Simulation summary

hybrid DFT (HSE06) predicts that the (11-20) face of In3Al2P3Sb2 [R3m] (thickness t = 8.4 Å) has a computed smallest valence-to-conduction band gap at the same k-point of 1.882 eV.